First-principles data

When the (N_O + Ca_Hf) complex in monoclinic HfO2 (charge +2, spin 1/2, on the O site with 3 Hf at a mean 2.08 Å, about C1 symmetry, nucleus: Ca with 6 O at 2.11 to 2.32 Å and 1 N at 2.49 Å, part of the defect, 2.49 Å from the atom with the most spin) is calculated with DFT-HSE06, the quadrupole coupling eQVzz/h of ⁴³Ca is -6.50 MHz, the field-gradient asymmetry η is 0.35, the net spin on the atom (in its Voronoi cell) is 0.001 electrons, the net s spin on the atom (in its PAW sphere) is 0.001 electrons and the net d spin on the atom (in its PAW sphere) is -0.002 electrons.